{"formula": "SiH4 adsorbed on bare TaC(100)", "case": "coverage 0.78 per nm², intact", "xc": "RPBE", "closest bonding distance of adsorbate Si to surface C [Å]": 1.85}